Simulation summary

With ωB97M-V//r2SCAN+rVV10, we obtain for SiCl4 adsorbed on hydroxylated monoclinic ZrO2(-111), with 4.5 bridging OH per nm² (coverage 0.75 per nm², intact) (remark: not checked against measurements; partly dissociated, with a bond stretched by over 18%; a bond of the surface opens) an adsorption energy (negative if bound) of -2.42 eV.

Calculations on SiF2I2 on the Si-terminated C49-TiSi2(021) surface (a < c < b) with RPBE//rev-vdW-DF2 (remark: the same calculation in rev-vdW-DF2 missed its lab check) yield an adsorption energy (negative if bound) of 0.22 eV and a formation energy (against HF(g), SiH4(g), HI(g) and H2(g)) of -3.14 eV.

Calculations on O2 adsorbed on bare Rh(111) (coverage 1.01 per nm², intact) with rev-vdW-DF2 (remark: the same calculation in r2SCAN+rVV10 missed its lab check) yield an adsorption energy (negative if bound) of -1.70 eV.

With HSE06-D3//r2SCAN+rVV10, we obtain for AlMe2(OiPr) adsorbed on α-cristobalite SiO2(101) with 4.9 single silanols per nm² (not dissociated, surface concentration 0.61E14 cm-2) (remark: the same calculation in r2SCAN+rVV10 missed its lab check; counts from the monomer, though the vapour can be largely dimers) an adsorption energy (negative if bound) of -1.64 eV.